Calculated properties

When a vacancy (V_{Ge}) in germanium (at the measured lattice, charge -1, spin 1/2, about Cs symmetry, nucleus: Ge with 3 Ge at 2.48 to 2.57 Å, 3.49 Å from the atom with the most spin, mean of 2 alike) is calculated with PBEsol on HSE06 geometries (remark: probably depends on the cell's size; sensitive to the k-mesh), the Voronoi atomic spin population ρ is 0.031 electrons.
We ran r2SCAN-D4//ωB97X-D3(BJ) on H⁻ formation from gaseous SnHI2 by electron-induced ion-pair dissociation, leaving a rearranged SnI2⁺ fragment (remark: not checked against measurements) and found that its thermochemical threshold E_th(0 K) is 9.26 eV.
We ran HISS on a vacancy on the oxygen sublattice neighboring a gallium-on-zinc antisite (V_{O}–Ga_{Zn}) in IGZO in P2/m (cation-ordered structure, O site coordinated by 3 In + 1 Zn, average distance 2.12 Å, total magnetic moment 1 μB for q = +2 and 0 μB for q = +1, metastable configuration for q = +1) (remark: one charge is never the lowest (negative U); the pair isn't bound at some charges; one vibration describes it poorly; such barriers missed their lab check, and real ones can be far lower) and found that its classical barrier for electron capture at charge state +2 (configuration-coordinate diagram) is 0.01 eV, its Marcus activation energy for electron capture by the defect in charge state +2 is 0.00 eV, its classical hole capture barrier at charge +1 from the configuration coordinate diagram is 0.36 eV and its Marcus barrier for valence-band hole capture by the +1 charge state is 0.31 eV.
When germanium on the antimony site (Ge_{Sb}) in gallium antimonide (charge state -1, free-carrier scattering neglected, defect concentration 1 × 10²⁰ cm⁻³, T = 300 K, RTA) is calculated with r2SCAN + T-matrix and Boltzmann transport (remark: this method missed its lab check on dopants that give free carriers; the defect's scattering is probably a little low), the phonon frequency at 50% thermal conductivity accumulation is 1.1 THz and the Λ_ph at 50% cumulative κ_ph is 590 nm.
When a C atom (in CH3; bonded to 3 H, and to Si of the surface) of reacted AlMe2(OiPr) (split into C4H10AlFO (with F from the slab, on F) and CH3 (on Si)) on β-Si3N4(0001) with 6.0 F and 6.0 NH per nm² (at a coverage of 0.67/nm²) is calculated with r2SCAN+rVV10 (remark: other products may be lower), the C-H bond distance is 1.09 Å, the C–Si bond length to the surface is 1.85 Å and the vertical distance above the highest heavy atom of the adsorbate-free surface is 0.4 Å.
We ran r2SCAN+rVV10 on the H2O + bare wurtzite ZnO(10-10) system (intact molecule, surface coverage 0.75 nm^-2) and found that its surface distortion energy is 0.26 eV, its adsorbate contribution to the deformation energy is 0.13 eV, its adsorbate-slab interaction energy, excluding deformation energies is -1.67 eV, its nonlocal dispersion contribution to the adsorption energy is -0.11 eV, its change in vibrational zero-point energy (ZPE) due to adsorption is 0.09 eV and its highest-frequency harmonic mode of the adsorbate is 3838 1/cm.
When the gas-phase reaction Ir(Me-amd)(chd) + H2 → IrH(chd) + HMe-amd (Me-amd: N,N'-dimethylacetamidinato, chd: 1,3-cyclohexadiene) is calculated with ωB97M(2)//PBE0-D3(BJ) (remark: not checked against measurements), the ΔH_298K for the reaction is 156.9 kJ mol⁻¹.
When tungsten on the tin site (W_{Sn}) in rutile tin dioxide (charge +2, atom: Sn with 6 O at 2.03 to 2.18 Å, 3.2 Å from the defect) is calculated with HSE06 ΔSCF on r2SCAN geometries (remark: such values missed their lab check, which had only other elements), the change in tin 3d binding energy from its perfect-crystal value is 1.02 eV.
We ran r2SCAN+rVV10//rev-vdW-DF2 on SiClCH3(ads) → SiCH3(ads) + Cl(ads) on Si-terminated CoSi2(111) (remark: not checked against measurements) and found that its energy of reaction with all species adsorbed separately is -0.23 eV.
We ran r²SCAN on an In atom (bonded to 6 O; 3.54 Å from the defect) at interstitial H (charge -1; as H on metal; nearest metals Ga at 1.6 Å, Ga at 2.0 Å, Ga at 2.8 Å, In at 3.2 Å and In at 3.2 Å) in amorphous indium gallium oxide with an atomic In:Ga ratio of 1:1 (remark: such values missed their lab check, which had only other elements; a learned potential made the glass; usually not the lowest form at this charge) and found that its ¹¹⁵In quadrupolar coupling constant C_Q is -155 MHz and its asymmetry parameter of the nuclear quadrupole interaction is 0.74.
When an H atom (of a hydroxyl; nearest O at 0.975 and 2.58 Å; its O has Zn at 1.96 Å (which has 4 O), In at 2.10 Å (5 O)) at interstitial H (charge -1; as a hydroxyl; nearest metals Zn at 2.4 Å, Zn at 2.5 Å, In at 2.5 Å, In at 2.9 Å and In at 3.3 Å) in a-In–Ga–Zn–O with cation ratio In:Ga:Zn = 5:1:3 is calculated with r²SCAN (remark: such values missed their lab check, which had only other elements; a learned potential made the glass; it may ionize in a larger cell; metals trap two of the electrons, and in HSE06 such forms are almost never as stable as charge +1; includes a lasting rearrangement of the glass), the nuclear quadrupole coupling constant C_Q of ²H is 0.275 MHz and the asymmetry parameter of the nuclear quadrupole interaction is 0.04.
When the gas-phase dissociative ionization e⁻ + WO2(OMe)2 → WO2(OMe)⁺ + OCH3 + 2 e⁻ is calculated with ωB97M-V//ωB97X-D3(BJ) (remark: not checked against measurements), the thermochemical threshold E_th(0 K) is 13.38 eV.